Calculated properties

compound, space group, system, functional, ΔE vs. the undeformed cell [meV atom⁻¹], average in-plane stress (tensile positive) [GPa]
MnFeNi2, Imm2, "+1.5% (001) biaxial strain, out-of-plane dimension fixed", MACE-MPA-0 (machine-learned potential), 6.225, 5.505
ScGaO3, R3c, +2% biaxial strain in the (0001) plane, PET-MAD-S 1.6+D3(BJ) (machine-learned potential), 10.50, 7.812